In3GaO6 [#146]; HSEsol (remark: doubtful: it includes the strain energy of another functional's geometry); mixing enthalpy with respect to R-3c In2O3 and R-3c Ga2O3 22.06 meV/atom
AgAlSSe [#9]; GGA-PBE; transverse elastic wave velocity in the polycrystal 2.121 km s⁻¹; Debye temperature (elastic) 248.3 K